First-principles data

When N on O's site in amorphous InGaZnO4 of low density (4.75 g/cm³) (charge +1, as N bonded to an O, with O bonded to Ga at 1.91 Å, In at 2.33 Å, and N bonded to Ga at 1.96 Å, In at 2.22 Å, In at 2.31 Å) is calculated with DFT (r2SCAN) (remark: a learned potential made the glass), the O–N bond distance is 1.509 Å, the ω$_{max}$ of the defect (harmonic, host fixed) is 815 cm⁻¹, the q$_{Bader}$ of that O is -0.92 e and the q$_{Bader}$ of that N is -0.87 e.
We ran LAK on r2SCAN geometries on a Zn atom (bonded to 6 O at 2.01 to 2.22 Å) in amorphous InGaZnO_x (In/Ga/Zn molar ratio 2/1/1) (defect-free quenched configuration #2) (remark: such values missed their lab check; a learned potential made the glass) and found that its ⁶⁷Zn quadrupole coupling constant (C_Q) is 15.2 MHz.
When Ni(cyclo[CCHCHCHCH])(CH2CHCH2) adsorbed on Ni/Si-terminated NiSi(111) is calculated with RPBE//rev-vdW-DF2 (remark: the same calculation in rev-vdW-DF2 missed its lab check), the formation energy, ΔE$_{form}$, using solid Ni, CH$_4$ gas and H$_2$ gas as references is 9.30 eV.
We ran transition-state theory on ωB97M(2)//PBE0-D3(BJ) with Lindemann falloff on the gas-phase reaction Cu(iPr-amd) → CuH + CH3CH(CH3)NC(CH3)NC(CH3)CH3 (iPr-amd: N,N'-diisopropylacetamidinate) (remark: the same calculation in ωB97M-V missed its lab check on main-group rates; the saddle lies below the separated products) and found that its lg(k/s⁻¹) at 300 °C in 100 Pa of N$_2$ is 5.1.
We ran HSE06 + transition-state theory with a kT/h prefactor on oxygen vacancy near the a-Al$_2$O$_3$/a-In$_3$GaZn$_2$O$_8$ interface (6.6 Å into the amorphous In3GaZn2O8 from interface 2, total charge 0, reaction: the O vacancy + H2 → 2 H on its cations) (remark: one path at one site in one model; the H2 is bound to the site; an end point may not be fully relaxed; may include a change elsewhere in the stack; more than one step, with one saddle converged; not checked against measurements) and found that its base-10 logarithm of the reverse rate constant (s⁻¹) including zero-point energy at 125 °C is -0.9 and its base-10 logarithm of the reverse rate constant (s⁻¹) including zero-point energy at 400 °C is 5.0.
When the gas-phase dissociation P(O)H2 → PH2 + O is calculated with CCSD(T)//ωB97X-D3(BJ) (remark: not checked against measurements), the bond dissociation energy at 0 K is 4.56 eV.
When N$_2$H$_4$ adsorbate on 4H-SiC(0001) with a complete Si–H termination layer (coverage 1.02 × 10¹⁴ cm⁻², molecular state) is calculated with r2SCAN+rVV10, the surface preparation energy (distortion to the adsorption geometry) is 0.00 eV, the E$_{def}$(adsorbate) is -0.01 eV, the interaction energy of adsorbate and substrate frozen in their adsorbed geometries is -0.18 eV, the ΔE$_c$,nl on adsorption (nonlocal dispersion term) is -0.12 eV, the ZPE change on adsorption is 0.02 eV and the highest harmonic wavenumber of the adsorbate is 3543 cm⁻¹.
When a C atom (bonded to 2 O, and to O of the surface) of intact adsorbed CO2 on pristine (0001) facet of α-phase Al$_2$O$_3$ (θ = 0.73 nm⁻²) is calculated with HSE06 ΔSCF on r2SCAN+rVV10 geometries (remark: not checked against measurements; less sure, as electrons probably drifted into a level that the hole pulls down), the carbon 1s core-electron binding energy shift (ΔCEBE) from C bonded to 2 O in gaseous CO$_2$ is -1.77 eV.
We ran transition-state theory with Eckart tunneling on PBE0-D3(BJ)//ωB97X-D3(BJ) on the gas-phase oxygen transfer Ru(tmm)(CO)2 + N2O → RuO(tmm)(CO)2 + N2 (tmm: trimethylenemethane) (remark: the same calculation in ωB97M-V missed its lab check on rates; needs a change of spin, so may be far slower) and found that its log10 k (k in cm³ molecule⁻¹ s⁻¹, 100 °C, singlet path, high-pressure limit) is -31.9, its log10 k (k in cm³ molecule⁻¹ s⁻¹, 200 °C, singlet path, high-pressure limit) is -27.9, its log10 k (k in cm³ molecule⁻¹ s⁻¹, 300 °C, singlet path, high-pressure limit) is -25.2 and its log10 k (k in cm³ molecule⁻¹ s⁻¹, 400 °C, singlet path, high-pressure limit) is -23.3.
When SiBrI$_3$_ads → SiI$_3$_ads + Br_ads on silicon-terminated TiSi$_2$(111) with the C54 structure is calculated with harmonic transition-state theory on RPBE//rev-vdW-DF2 (remark: only an estimate, as no saddle converged), the log10 of the reverse rate coefficient in s⁻¹ per surface site at 300 °C, for unit coverages of the reacting species is 3.3 and the log10 of the reaction probability per gas-surface collision at 300 °C is -10.0.
We ran HISS on oxygen vacancy near the SiO$_2$/GaN(1-100) interface (2.2 Å from interface 2 in a-SiO$_2$, coordinated by 2 Si) (remark: one site in one model; the same calculation in HSE06 missed its lab check) and found that its defect transition level (+2/0) above E$_V$ of GaN is 1.32 eV.
We ran hybrid DFT (HSE06) on interstitial Ir in diamond cubic Si (Fd-3m) (net spin 0 μB at charge +1 and 1 μB at charge 0) (remark: the spin is unsure) and found that its ΔQ (+1/0) is 2.13 amu^½ Å and its ΔR$_{max}$ between charge states +1 and 0 is 0.12 Å.
When the reaction O-[C3H9Si]* + Hf(NMe2)4 → O-Hf(NMe2)3* + [C3H9Si]NMe2 (Hf(NMe2)4 = tetrakis(dimethylamido)hafnium) at a full inhibitor layer of (dimethylamino)trimethylsilane (bound by SiMe3(NMe2) + H* → SiC3H9* + C2H7N; 2.7 per nm²), less one molecule per cell, on amorphous WO$_3$ with 4.1 × 10¹⁴ OH/cm² (model of W native oxide) (A = 1.46 nm², P = 10 Pa) is calculated with transition-state theory on rev-vdW-DF2//r2SCAN+rVV10 (remark: not checked against measurements; from a constrained structure, not a true saddle; one patch of a glass that a learned potential made; the constraint may raise the top; with estimated vibrations), the log10 of the site-normalized net reaction rate in s⁻¹ at 150 °C, with competing channels neglected is -30.6, the log10 of the site-normalized net reaction rate in s⁻¹ at 250 °C, with competing channels neglected is -25.8 and the log10 of the site-normalized net reaction rate in s⁻¹ at 350 °C, with competing channels neglected is -22.6.
We ran hybrid DFT (HSE06) on a defect pair of a substitutional C impurity at the O site and an interstitial H atom ($\mathrm{C_{O}}$–$\mathrm{H_{i}}$) in ferroelectric orthorhombic HfO$_2$ (global-minimum configuration found for each charge state) (remark: not checked against measurements) and found that its trace of the relaxation volume tensor for q = +1, E$_F$ at the VBM is 6.4 Å^3, its relaxation volume ΔV$_{rel}$ of the +1 charge state, Fermi energy at the conduction band edge is 7.8 Å^3, its slope of defect formation energy vs. (001) biaxial tensile strain, charge state +1, Fermi level at VBM is -92 meV/% and its linear coefficient of E$_f$(ε) for uniaxial stress in the [100] direction, ε > 0 in tension, charge state +1, ε$_F$ at the VBM is 9 meV/%.
We ran DFT-LDA on polar orthorhombic (Pca21) ZrO2 with Al on 6.25% of the cation sites and compensating vacancies on 1.56% of the O sites ((001) film at +2% biaxial strain, one quasi-random Zr30Al2O63 cell, single domain, axis 1 the long one and 3 along the polarization as counted from fluorite) (remark: not checked against measurements) and found that its stiffness coefficient C11 is 268 GPa, its stiffness coefficient C22 is 358 GPa, its stiffness coefficient C33 is 358 GPa, its stiffness coefficient C23 is 124 GPa, its stiffness coefficient C13 is 98 GPa and its stiffness coefficient C12 is 91 GPa.
We ran r2SCAN+rVV10 on As_Sn defect in a free-standing 1T-SnS$_2$ monolayer and found that its favored charge state with the Fermi energy at the gap centre is 0.00 e.
We ran optB88-vdW//rev-vdW-DF2 on the reaction CH2CHC(O)CHCCHC* + O* → CHCHC(O)CHCCHC* + OH* on Ni(111) (remark: not checked against measurements) and found that its surface reaction energy ΔE, each adsorbate in its own cell is 0.36 eV.
We ran one-shot HSE06 on r2SCAN+rVV10 orbitals and geometries on a free-standing (10-10) film of 6 cation layers cut from wurtzite (P63mc) AlN (in-plane lattice relaxed, with areas as cut, bare) (remark: not checked against measurements; the k-mesh can miss a band edge) and found that its mean ionization potential (IP) of the top and bottom surfaces is 6.42 eV, its E$_{ea}$ averaged over the two sides is 2.46 eV and its calculated electronic band gap (counting any surface states) is 3.95 eV.
We ran a collision-limit estimate on ωB97M(2)//PBE0-D3(BJ) on the gas-phase reaction Sn(NMe2)2 → Sn(NMe2) + NMe2 (remark: not checked against measurements) and found that its upper limit of log10 k∞ (k∞ in s⁻¹) at 200 °C is -8.8, its upper limit of log10 k∞ (k∞ in s⁻¹) at 300 °C is -3.9 and its upper limit of log10 k∞ (k∞ in s⁻¹) at 400 °C is -0.5.
We ran RPBE//rev-vdW-DF2 on the reaction Co(CH3NC(CH3)NCH2)(Me-amd)* → Co(Me-amd)* + CH3NC(CH3)NCH2* on Al/Co-terminated CoAl(110) (Me-amd: N,N'-dimethylacetamidinate) (remark: this method puts whole depositions too far uphill) and found that its surface reaction energy ΔE, each adsorbate in its own cell is 0.00 eV.
We ran r2SCAN+rVV10 on the band of the antisymmetric C-H stretch of CH3 bonded to Si (24 modes per cell) on TMS-functionalized SiO$_2$(101) (α-cristobalite, 2.4 OTMS and 2.4 OH per nm²) (cell covering 1.6 square nanometres) (remark: not checked against measurements; one of several forms of this termination) and found that its infrared intensity per cell for polarization perpendicular to the surface is 40 km/mol.
We ran a mean-field microkinetic model on r2SCAN+rVV10//rev-vdW-DF2 (worse than guessing on published processes) on thermal ALD of Ru on Ru(0001) from Ru(PhEt)(chd), then O2, then NH3 (doses: 10 Pa for 2 s then 100 Pa for 10 s then 100 Pa for 10 s, with 5 s purges, PhEt: ethylbenzene, chd: 1,3-cyclohexadiene) (remark: this model missed its lab check; the model has no sink for the precursor's carbon, so any that stays limits growth; self-limited growth, with solid RuO2 favoured) and found that its net growth per cycle (GPC) of Ru at 300 °C is 2.3 atoms/nm².
We ran a collision-limit estimate on r2SCAN-D4//PBE0-D3(BJ) on the gas-phase reaction MgCpEt → MgCp + Et (remark: not checked against measurements) and found that its upper limit of log10 k∞ (k∞ in s⁻¹) at 200 °C is -4.9, its upper limit of log10 k∞ (k∞ in s⁻¹) at 300 °C is -0.8 and its upper limit of log10 k∞ (k∞ in s⁻¹) at 400 °C is 2.0.
We ran r2SCAN+rVV10//rev-vdW-DF2 on the sublimation 1/2 Y2(C2H12B2N)6(s) → YB6C6H36N3(g) (C2H12B2N has SMILES [BH3-][N+]([BH3-])(C)C) (molecular crystal, space group Pna21, 4 formula units per primitive cell) (remark: the same calculation in rev-vdW-DF2 missed its lab check on differences between like compounds) and found that its sublimation energy at 0 K without ZPE is 201.3 kJ/mol and its estimated sublimation enthalpy ΔH$_{sub}$ at 298 K (static ΔE$_{sub}$ − 2RT) is 196.3 kJ/mol.
We ran RPBE on rescaled r2SCAN geometries on an interstitial F atom ($\mathrm{F_{i}}$) in N1 Zr1 (Fm-3m) (p(F$_2$) = 1 bar, compound formation neglected) (remark: not checked against measurements) and found that its log10 of the fluorine solubility (atoms per host atom) at 100 °C is -12.0, its log10 of the fluorine solubility (atoms per host atom) at 400 °C is -8.8 and its log10 of the fluorine solubility (atoms per host atom) at 800 °C is -7.3.
We ran DFT (PBEsol) on the band of the torsion of CH3 bonded to C (mixed with the torsion of CH3 bonded to N; one mode per cell) at the reacting site after the step Hf(NEtMe)4 → Hf(NEtMe)3* + NEtMe* on clean β-Si$_3$N$_4$(0001) slab (cell covering 1.5 square nanometres) (remark: not checked against measurements; the product may have lower forms; less sure, as it couples to atoms that were held) and found that its infrared intensity per cell for polarization perpendicular to the surface is 1.7 km/mol.
When the aqueous cleavage of the Ge-Ge bond of Ge(SiH3)2(OH)-GeH3 (a cluster model of SiGe) by HF (3 further explicit waters, etchant at 1 mol/L, direct path with no adduct) is calculated with ωB97M-V/C-PCM//B3LYP-D4 (remark: this method missed its lab check), the Gibbs free energy of the reactant complex relative to the separated reactants at 25 °C is 22.6 kJ/mol, the free-energy barrier from the separated reactants for Ge–F bond formation and Ge–Ge bond cleavage with 4 hydrogen transfers at 25 °C is 144.3 kJ/mol and the relative free energy of the product complex (PC) at 25 °C, with the sum of the isolated reactants set to zero is 11.6 kJ/mol.
When the reaction Pt(acac)2* → Pt(CH3C(O)CHC(CH2)O)(acac)* + H* on Si-terminated PtSi(011) (axes b < a < c) (acac: acetylacetonate) is calculated with r2SCAN+rVV10//rev-vdW-DF2 (remark: the same calculation in rev-vdW-DF2 missed its lab check), the reaction barrier measured from the adsorbed reactant is 0.92 eV and the E$_a$,app (from the gas-phase reactant) is -1.69 eV.
When tetrakis(dimethylamido)hafnium adsorbed on a full inhibitor layer of (dimethylamino)trimethylsilane (bound by SiMe3(NMe2) + H* → SiC3H9* + C2H7N; 3.4 per nm²), less one molecule per cell, on amorphous TiO$_2$ surface bearing 4.1 OH groups per nm² (cell footprint 1.46 nm²) is calculated with optB88-vdW//r2SCAN+rVV10 (remark: not checked against measurements; one patch of a glass that a learned potential made), the energy of molecular adsorption, with negative values meaning bound is -1.16 eV.
We ran rev-vdW-DF2 on adsorbed CH$_3$ on the (111) surface of platinum (1.29 nm² of surface per periodic cell) (remark: at best metastable in rev-vdW-DF2; a forced packing, past saturation) and found that its Φ(θ = 11.7 nm⁻²) is 4.57 eV and its Δq$_{Bader}$ per adsorbate (mean, negative for electron gain) at 11.7 nm⁻² is -0.06 e.
When gaseous MoSCl4⁺ (doublet, rearranged, cation of: tetrachlorosulfidomolybdenum) is calculated with ωB97X-D3(BJ), the zero point energy (ZPE) is 0.206 eV, the lowest harmonic vibrational frequency is 56 cm⁻¹ and the largest harmonic wavenumber is 566 cm⁻¹.
When an In atom (bonded to 5 O; 2.73 Å from the defect) at interstitial H (charge -1; as a hydroxyl; nearest metals In at 2.6 Å, In at 2.6 Å, Zn at 2.7 Å, In at 2.7 Å and Zn at 2.7 Å) in amorphous In-Zn oxide (In:Zn = 1:1) is calculated with DFT (r2SCAN) (remark: such values missed their lab check, which had only other elements; a learned potential made the glass; the structure isn't a minimum in HSE06; it may ionize in a larger cell; metals trap two of the electrons, and in HSE06 such forms are almost never as stable as charge +1; includes a lasting rearrangement of the glass), the ¹¹⁵In quadrupole coupling C_Q (eQV_zz/h) is 374 MHz and the electric field gradient asymmetry parameter is 0.61.